Computed values

| compound | symmetry | system | functional | remark | migration barrier for diffusion in three dimensions (without zero-point energy) [eV] | migration barrier for diffusion in three dimensions (with zero-point energy from r2SCAN) [eV] |
|---|---|---|---|---|---|---|
| Ti | P63/mmc | migration of the chlorine interstitial | r2SCAN+rVV10 on rescaled r2SCAN geometries | not checked against measurements | 1.59 | 1.56 |
| AuAl2 | Fm-3m | Br migration by the interstitial mechanism | RPBE on rescaled r2SCAN geometries | not checked against measurements; the lowest interstitial has a host atom off its site, which may take a high barrier to reach; in the undisturbed crystal it would dissolve less, bind to vacancies much more strongly and perhaps move faster; the barrier differs much at the rougher settings that chose the path; reaching this path from the most stable site may cost more | 0.53 | 0.53 |
| Ti2CN | I41/amd | O migration by the interstitial mechanism, at rest O takes a site of N and pushes that atom out | PBEsol on rescaled r2SCAN geometries | not checked against measurements; the lowest interstitial has a host atom off its site, which may take a high barrier to reach; in the undisturbed crystal it would dissolve less, bind to vacancies much more strongly and perhaps move faster; reaching this path from the most stable site may cost more | 2.11 | 2.12 |
| Ta | P42/mnm | migration of the hydrogen interstitial | PBEsol on rescaled r2SCAN geometries | the same calculation in r2SCAN missed its lab check on activation energies | 0.55 | 0.55 |